Formula; Symmetry; System; Functional; Remark; Result
SiSn; P3m1; -0.5% biaxial strain in the (0001) plane; DFT-LDA; -; volume 25.6 Å³/atom
cubic Mn4PbCr3O12; Im-3; -; r2SCAN meta-GGA; -; net moment 1.20 μB/atom
InF3; Pm-3m; -; DFT (PBE); without LO-TO splitting; top optical phonon 516 cm-1
MgCdPb2O4; Pm; +5.4% shear strain between [001] and [010]; DFT (PBE); without LO-TO splitting; top optical phonon 558 cm-1